GGA-PBEsol predicts that orthorhombic calcium scandium oxide Ca₂Sc₂O₅ (Pbam) (at 6 GPa) has a calculated minimum direct band gap of 3.349 eV.

MS2 predicts that tetragonal InAg₂AsSe₄ (I-4) (remark: doubtful) has a reciprocal of the direction-averaged inverse hole effective mass of 0.907 m0.

r²SCAN predicts that tetragonal W-Pt-Ga compound WPt₆Ga (P4/mmm) has an electronic density of states near the Fermi level (within about 0.2 eV) of 0.655 states/eV per atom, a Voigt–Reuss–Hill shear modulus of 85.49 GPa, a polycrystalline Young's modulus (Hill) of 231.2 GPa, an elastic stiffness constant C11 of 358.6 GPa, an elastic stiffness constant C12 of 227.0 GPa and an elastic stiffness constant C13 of 206.5 GPa.

HSE06@PBE predicts that rhombohedral cesium trifluorostannate (R3c) has a calculated electronic band gap of 4.69 eV.